Simulation summary

* Li$_2$AcReN$_4$ (space group Pmn2$_1$): DFT (r2SCAN) valence-band separation E$_{v1}$ − E$_{v2}$ 0.00 eV
* C$_{12}$H$_{12}$Dy$_2$N$_2$O$_{16}$ (space group P$\bar{1}$): r²SCAN+rVV10 valence-band separation E$_{v1}$ − E$_{v2}$ 0.07 eV